First-principles data

Crystal; System; Method; Remark; Result
a-InGaZnO₄; electrons trapped by the film itself, mean over sites; r2SCAN meta-GGA; "the same calculation in HSE06 failed its lab check; a learned potential made the glass; only 1 of 6 sites gave a value"; "(0/-1) defect level above the top of the valence band 2.28 eV; (-1/-2) defect level above the top of the valence band 2.17 eV; (0/-2) defect level above the top of the valence band 2.22 eV"
a-Al₂O₃; Tl_Al, mean over sites; r2SCAN meta-GGA; "the same calculation in HSE06 failed its lab check; a learned potential made the glass"; "(+1/0) defect level above the top of the valence band 0.02 eV; (0/-1) defect level above the top of the valence band 2.34 eV; (-1/-2) defect level above the top of the valence band 1.68 eV; (0/-2) defect level above the top of the valence band 2.01 eV"
a-TiO₂; Nᵢ, mean over sites; r2SCAN meta-GGA; "the same calculation in HSE06 failed its lab check; a learned potential made the glass"; "(+1/0) defect level above the top of the valence band 1.55 eV; (0/-1) defect level above the top of the valence band 2.07 eV; (-1/-2) defect level above the top of the valence band 2.90 eV; (-2/-3) defect level above the top of the valence band 1.73 eV; (0/-2) defect level above the top of the valence band 2.48 eV; (-1/-3) defect level above the top of the valence band 2.31 eV"
a-Al₂HfO₅; Ru_Al, mean over sites; HSE06 hybrid DFT; "this method failed its lab check; a learned potential made the glass"; "(+3/+2) defect level above the top of the valence band 0.37 eV; (+3/+2) defect level below the bottom of the conduction band 5.36 eV; (+2/+1) defect level above the top of the valence band 1.34 eV; (+2/+1) defect level below the bottom of the conduction band 4.39 eV; (+1/0) defect level above the top of the valence band 2.49 eV; (+1/0) defect level below the bottom of the conduction band 3.24 eV"
a-HfO₂; Ag_Hf, mean over sites; HSE06 hybrid DFT; "this method failed its lab check; a learned potential made the glass"; "(0/-1) defect level above the top of the valence band 1.27 eV; (0/-1) defect level below the bottom of the conduction band 4.35 eV; (-1/-2) defect level above the top of the valence band 1.76 eV; (-1/-2) defect level below the bottom of the conduction band 3.85 eV; (-2/-3) defect level above the top of the valence band 2.38 eV; (-2/-3) defect level below the bottom of the conduction band 3.24 eV"
amorphous ZrO2; Re on Zr's site, mean over sites; r2SCAN meta-GGA; "the same calculation in HSE06 failed its lab check; a learned potential made the glass"; "(+3/+2) defect level above the top of the valence band 1.20 eV; (+2/+1) defect level above the top of the valence band 1.95 eV; (+1/0) defect level above the top of the valence band 2.41 eV; (0/-1) defect level above the top of the valence band 3.30 eV"
a-Ta₂O₅; Ge_Ta, mean over sites; r2SCAN meta-GGA; "the same calculation in HSE06 failed its lab check; a learned potential made the glass"; "(0/-1) defect level above the top of the valence band 0.45 eV; (-1/-2) defect level above the top of the valence band 3.81 eV; (-2/-3) defect level above the top of the valence band 2.53 eV; (-1/-3) defect level above the top of the valence band 3.17 eV"
a-GeO₂; Ru_Ge, mean over sites; HSE06 hybrid DFT; "this method failed its lab check; a learned potential made the glass; often metastable"; "(-1/-2) defect level above the top of the valence band 5.69 eV; (-1/-2) defect level below the bottom of the conduction band -0.46 eV"